Simulation summary

Rh_3 on clean hexagonal La2O3(0001) (unreacted adsorbed state) was studied in DFT-PBEsol (remark: the same calculation in r2SCAN+rVV10 missed its lab check), where its ΔE(upright or heaped − flat-lying) equals 0.89 eV.
Within r2SCAN+rVV10, a 5-atom manganese cluster adsorbed on θ-TaN(0001) whose next N sites are all filled by NH (unreacted adsorbed state) (remark: this method missed its lab check; rests on an intact structure that is metastable against reacting with the surface; the program warned about an electronic state; the slab's magnetism may be an artefact; an idealized termination; the flat form isn't level) is found to have a ΔE(upright or heaped − flat-lying) of 1.52 eV.
Within DFT-PBEsol, monolayer MoTe2 with an adsorbed Ta_4 cluster (unreacted adsorbed state) (remark: the same calculation in r2SCAN+rVV10 missed its lab check; the flat form isn't level) is found to have a ΔE(upright or heaped − flat-lying) of -0.77 eV.